Simulation summary

## Rh (Fm-3m), F adatom on the (111) surface, unreconstructed stepped (332) slab, type-B close-packed step edge with a triangular microfacet, terraces 12.3 Å across, 8.0 Å of step per F atom
r²SCAN+rVV10 on rescaled PBEsol geometries results
remark: this method missed its lab check; run without spin, though the metal is nearly magnetic
energy gain on moving from the preferred terrace site to the preferred step site (positive if more stable at the step): 0.31 eV
ΔE_step per unit step length (F, terrace → step): -39 meV/Å
log10 enrichment factor of the preferred step site over the preferred terrace site from dilute-limit Boltzmann statistics at 25 °C: 5.3
log10 enrichment factor of the preferred step site over the preferred terrace site from dilute-limit Boltzmann statistics at 200 °C: 3.3
log10 enrichment factor of the preferred step site over the preferred terrace site from dilute-limit Boltzmann statistics at 400 °C: 2.3

## S at the Σ9 (114)[1-10] symmetric tilt grain boundary in bcc W, interstitial, 4.69 solute atoms per nm²
PBEsol + Landauer transport results
remark: the same calculation in r2SCAN missed its lab check on pure metals' clean boundaries; the solute changed the boundary's structure; may not be converged
additional specific resistance due to the solute: 0.52 fΩ m²
ASR (area-specific resistance): 1.75 fΩ m²
mean electron reflectivity: 62.4 %
area-normalised Landauer conductance, G/A: 0.3570 ×10¹⁵ S/m²

## gas-phase ligand exchange Hf(N(CH3)2)3Cp + Si2H6 → HfH(N(CH3)2)2Cp + CH3N(CH3)SiH2SiH3
r²SCAN-D4//ωB97X-D3(BJ) results
remark: not checked against measurements; the saddle lies below the separated products
enthalpic barrier at 298 K from infinitely separated reactants along the singlet reaction path: 31.1 kJ mol⁻¹

## amorphous In-Ga-Zn-O (In:Ga:Zn = 2:1:2), In atom (bonded to 5 O; 3.88 Å from the defect) at interstitial H (charge -1; as a hydroxyl; nearest metals Zn at 2.4 Å, In at 2.5 Å, Zn at 2.7 Å, In at 2.9 Å and In at 3.0 Å)
LAK on r²SCAN geometries results
remark: such values missed their lab check, which had only other elements; a learned potential made the glass; it may ionize in a larger cell; metals trap two of the electrons, and in HSE06 such forms are almost never as stable as charge +1
¹¹⁵In nuclear quadrupole coupling constant (C_Q): 279 MHz

## HfZrO4 (Pc), La on Hf's site next to a vacancy of O, polar orthorhombic phase, Hf and Zr in alternate (001) planes, charge 0, spin 1/2, on the O site with 2 Hf and 1 Zr at a mean 2.11 Å, about C1 symmetry, nucleus: Zr with 7 O at 2.04 to 2.27 Å, 3.53 Å from the atom with the most spin
PBEsol on HSE06 geometries results
remark: the isotropic part is numerically unsure by about 3 MHz; the isotropic part lacks core polarization
⁹¹Zr Fermi contact term A_iso: -15.8 MHz

## Al(CH3CH(CH3)O)(CH3)2 + HI → Al(CH3CH(CH3)O)(CH3)I + CH4 (gas phase)
transition-state theory with Eckart tunneling on PW6B95-D3(BJ)//ωB97X-D3(BJ) results
remark: the same calculation in ωB97M-V missed its lab check on rates
log10 k at 100 °C (high-pressure limit, k in cm³ molecule⁻¹ s⁻¹): -15.7
log10 k at 200 °C (high-pressure limit, k in cm³ molecule⁻¹ s⁻¹): -15.4
log10 k at 300 °C (high-pressure limit, k in cm³ molecule⁻¹ s⁻¹): -15.1
log10 k at 400 °C (high-pressure limit, k in cm³ molecule⁻¹ s⁻¹): -14.9

## 2H-MoS2 (P63/mmc), interstitial H, net spin 1 μB at charge 0 and 0 μB at charge -1
r2SCAN results
remark: such energies were too low in their lab check
E_opt (vertical), electron photoionization to the conduction band from charge -1: 0.22 eV
vertical transition energy for radiative hole capture, initial charge state -1: 0.77 eV
vertical hole photoionization energy of the defect in charge state 0: 0.94 eV

## BN (F-43m), C on B's site next to a vacancy of N, charge +1, spin 1/2, about C3v symmetry, nucleus: B with 4 N at 1.56 Å, 3.7 Å from the atom with the most spin, mean of 3 alike
HSE06 results
CQ(¹¹B): 0.12 MHz
integrated spin magnetization in the atom's Voronoi volume: 0.002 electrons
net s-electron spin within the atom's projector augmented-wave sphere: 0.001 electrons
PAW-sphere p spin population of the atom: 0.001 electrons